Compound & Symmetry & experiment & Theory & Result \\
\hline
famatinite-type InGa$_3$P$_4$ & - & - & r2SCAN & high-frequency relative permittivity 9.53; lowest optical phonon frequency ω$_{opt}$(Γ) 94 cm⁻¹; maximum phonon frequency ω$_{max}$ at Γ (with NAC) 395 cm⁻¹ \\
wolframite-type MgWO$_4$ & - & - & r2SCAN & high-frequency relative permittivity 4.10; lowest optical phonon frequency ω$_{opt}$(Γ) 98 cm⁻¹; maximum phonon frequency ω$_{max}$ at Γ (with NAC) 923 cm⁻¹; mean infrared-active phonon frequency 303 cm⁻¹ \\
NaLaS$_2$ & R-3m, no. 166 & - & r2SCAN & high-frequency relative permittivity 4.75; min. optical phonon freq. 110 cm⁻¹; maximum phonon frequency ω$_{max}$ at Γ (with NAC) 303 cm⁻¹; frequency of Na vibrating in phase with its periodic images 139 cm⁻¹ \\
LiScSe$_2$ & Pmmn, no. 59 & - & r2SCAN & high-frequency relative permittivity 7.28; lowest optical phonon frequency ω$_{opt}$(Γ) 86 cm⁻¹; maximum phonon frequency ω$_{max}$ at Γ (with NAC) 327 cm⁻¹ \\
NaYCl4 & P-1 & - & r2SCAN & high-frequency relative permittivity 3.00 \\
Rb$_2$Ni$_3$S$_4$ & Fmmm, no. 69 & - & r2SCAN & high-frequency relative permittivity 6.18; min. optical phonon freq. 68 cm⁻¹; maximum phonon frequency ω$_{max}$ at Γ (with NAC) 376 cm⁻¹; largest principal refractive index 2.69; mean Born effective charge Z* of nickel 0.08 e \\
PbWO$_4$ & P2/c, no. 13 & PbWO4 (I41/a): electronic permittivity = 4.3 (single crystal, in the basal plane, 293 K, infrared reflectivity oscillator fit) & HSE06 & high-frequency relative permittivity 4.39; lowest optical phonon frequency ω$_{opt}$(Γ) 32 cm⁻¹; maximum phonon frequency ω$_{max}$ at Γ (with NAC) 948 cm⁻¹ \\
ZnHfF$_6$ & P312, no. 149 & - & r2SCAN & high-frequency relative permittivity 2.30; lowest optical phonon frequency ω$_{opt}$(Γ) 109 cm⁻¹; maximum phonon frequency ω$_{max}$ at Γ (with NAC) 630 cm⁻¹ \\
Li$_4$(BH$_4$)Cl$_3$ & P31c, no. 159 & - & r2SCAN & high-frequency relative permittivity 2.46; lowest optical phonon frequency ω$_{opt}$(Γ) 37 cm⁻¹; maximum phonon frequency ω$_{max}$ at Γ (with NAC) 2484 cm⁻¹ \\
Mg$_6$V$_4$As$_2$O$_{21}$ & C2, no. 5 & - & r2SCAN & high-frequency relative permittivity 3.65; min. optical phonon freq. 48 cm⁻¹; maximum phonon frequency ω$_{max}$ at Γ (with NAC) 1038 cm⁻¹; inverse effective dielectric constant (1/ε$_∞$ − 1/ε_0) 0.239 \\
Cs$_2$GeF$_6$ & P-3m1, no. 164 & - & r2SCAN & high-frequency relative permittivity 2.18; lowest optical phonon frequency ω$_{opt}$(Γ) 56 cm⁻¹; maximum phonon frequency ω$_{max}$ at Γ (with NAC) 622 cm⁻¹ \\
NaZnF$_3$ & R3c, no. 161 & - & r2SCAN & high-frequency relative permittivity 2.16; lowest optical phonon frequency ω$_{opt}$(Γ) 121 cm⁻¹; maximum phonon frequency ω$_{max}$ at Γ (with NAC) 512 cm⁻¹; mean infrared-active phonon frequency 189 cm⁻¹ \\
α-B$_2$O$_3$ & - & - & r2SCAN & high-frequency relative permittivity 2.74 \\
LuBeF$_5$ & Pnma, no. 62 & - & r2SCAN & high-frequency relative permittivity 2.13; lowest optical phonon frequency ω$_{opt}$(Γ) 43 cm⁻¹; maximum phonon frequency ω$_{max}$ at Γ (with NAC) 963 cm⁻¹ \\
Na$_2$HfF$_6$ & P321, no. 150 & - & r2SCAN & high-frequency relative permittivity 1.94; lowest optical phonon frequency ω$_{opt}$(Γ) 47 cm⁻¹; maximum phonon frequency ω$_{max}$ at Γ (with NAC) 596 cm⁻¹ \\
Sc2WO6 & P-31m & - & r2SCAN & high-frequency relative permittivity 5.67; lowest optical phonon frequency ω$_{opt}$(Γ) 85 cm⁻¹; maximum phonon frequency ω$_{max}$ at Γ (with NAC) 846 cm⁻¹ \\